{"compound": "reaction Ru(EtCp)(dmpd)* → Ru(cyclo[C(CHCH3)CHCHCHCH])(dmpd)* + H* on Ru(0001) precovered with 7.5 NH per nm²", "system": "1.59 nm² cell, dmpd: 2,4-dimethylpentadienyl", "method": "rev-vdW-DF2", "transition-state C–H bond length for the bond being broken [Å]": 1.65, "modulus of the imaginary harmonic frequency of the transition structure on a rigid slab [cm⁻¹]": 932, "total net Bader charge of the adsorbed species in the TS geometry [e]": -0.27, "ΔZPE‡ (forward) [eV]": -0.18}
{"compound": "rutile-type TiO2 with 1 Zr substituted for Ti per 8 formula units", "system": "epitaxial (110) film fully strained on a RuO2 substrate, P1 phase, parent rutile axes a ≤ b", "method": "PBEsol on r2SCAN+rVV10 geometries", "remark": "this method missed its lab check; functionals give different space groups; for one orientation of the dopants", "ion-clamped dielectric constant in the a direction": 7.23, "ε_∞ (E ∥ b)": 7.22, "electronic (ion-clamped) permittivity along c": 8.19}
{"compound": "amorphous GaZnO_x (Ga/Zn = 2/1)", "system": "O atom (neighbours Ga at 1.82 Å (which has 3 O), Zn at 1.89 Å (4 O), Ga at 1.95 Å (5 O); 3.1 Å from the defect) at an O vacancy holding one H (charge 0; as H on metal; the missing O was bonded to 3 Ga; nearest metals Ga at 1.7 Å, Ga at 1.7 Å, Ga at 2.0 Å, Ga at 3.3 Å and Zn at 3.4 Å)", "method": "r²SCAN", "remark": "a learned potential made the glass; this form is never the stable one in HSE06", "spin-up minus spin-down s-electron count in the atomic PAW sphere [electrons]": 0.007, "p component of the local spin magnetization in the PAW sphere [electrons]": 0.076}
{"compound": "gas-phase dissociative ionization e⁻ + AlCpCl2 → AlCpCl⁺ + Cl + 2 e⁻", "method": "B2GP-PLYP-D3(BJ)//ωB97X-D3(BJ)", "remark": "not checked against measurements", "0 K thermochemical limit for the reaction [eV]": 10.64}
{"compound": "InGaZnO4 (amorphous, low density, 5.53 g/cm³)", "system": "O atom (bonded to 1 Ga and 3 Zn; 2.33 Å from the defect) at an O vacancy (charge 0; the missing O was bonded to 2 Ga and 3 Zn; nearest metals Zn at 1.7 Å, Ga at 1.7 Å, Ga at 2.3 Å, Zn at 2.4 Å and Zn at 2.5 Å)", "method": "r²SCAN", "remark": "not checked against measurements; a learned potential made the glass; with the core hole its sign may differ", "initial-state O 1s core-level binding energy shift relative to the O average in the defect-free film [eV]": 1.16, "initial-state O 1s core-level shift (CLS) from the same atom's binding energy in the pristine structure [eV]": 0.98}
{"compound": "*MoI4 + *SiI3 → *MoI3 + *SiI4 on Si-terminated Mo5Si3(110)", "method": "optB88-vdW//rev-vdW-DF2", "remark": "this method puts whole depositions too far uphill", "ΔE_rxn (species adsorbed separately) [eV]": -1.93}
{"compound": "SiMe3(OEt) adsorbed on hydroxylated anatase TiO2(001), with 4.7 terminal OH per nm²", "system": "non-dissociative adsorption, θ = 0.78 nm⁻²", "method": "RPBE-D3//r2SCAN+rVV10", "remark": "not checked against measurements; the real surface's reconstruction is left out", "binding energy to the surface (negative if bound) [eV]": -0.97}
{"compound": "LiF (110)", "space_group": "Fm-3m", "system": "15.5 Å slab model cleaved along a stepped path, 3.99 Å by 5.64 Å cell, Li atom 1.39 Å deeper than the atom nearest the vacuum", "method": "r²SCAN", "partial charge from Bader analysis [e]": 0.91, "shortest Li-F interatomic distance [Å]": 1.917}
{"compound": "ordered Hf0.5Zr0.5O2", "space_group": "Pc", "system": "Fe replacing Hf, polar orthorhombic phase, Hf and Zr in alternate (001) planes, charge +2, spin 2, about C1 symmetry, nucleus: O with 1 Fe at 1.79 Å, 1 Zr at 2.53 Å and 1 Hf at 2.78 Å, 1.79 Å from the atom with the most spin", "method": "PBEsol on HSE06 geometries", "remark": "a lower, rearranged state exists; the ground state is unsure", "isotropic ¹⁷O hyperfine constant A_iso [MHz]": -8.59, "anisotropic part b of the ¹⁷O hyperfine interaction (A∥ = a_iso + 2b) [MHz]": -17.4, "local spin population from Voronoi analysis [electrons]": 0.745}
{"compound": "the gas-phase reaction Al(N(CH3)2)2(MeCp) → Al(N(CH3)2)(MeCp) + N(CH3)2", "method": "rev-vdW-DF2//PBE0-D3(BJ)", "remark": "not checked against measurements", "reaction enthalpy at 298 K [kJ mol⁻¹]": 327.0}
{"compound": "CH3 adsorbed on Co/Si-terminated CoSi(100)", "method": "RPBE//rev-vdW-DF2", "remark": "the same calculation in rev-vdW-DF2 missed its lab check", "ΔE_ads (negative for stable adsorption) [eV]": -1.78, "reaction energy of formation from gaseous CH4 and gaseous H2 [eV]": 0.59}
{"compound": "Si(111), with one H on each top Si atom", "system": "etch step (*Si)SiF3 + H(g) → *Si• + SiHF3(g) (H• breaking the last Si-Si back bond), 1.15 nm² cell", "method": "HSE06-D3(BJ)//r2SCAN+rVV10 with a ωB97M-V cluster correction", "remark": "not checked against measurements", "ΔE_r from isolated reactants to desorbed products [eV]": -0.99, "reaction energy from the separated reactants to the adsorbed products, before desorption [eV]": -1.22, "desorption energy of the product molecule [eV]": 0.23}